| compound | case | functional | remark | conduction band minimum below the vacuum level [eV] |
|---|---|---|---|---|
| GaS | Br substituting for S in a sheet, 1 in 18 | HSE | doubtful | 3.8 |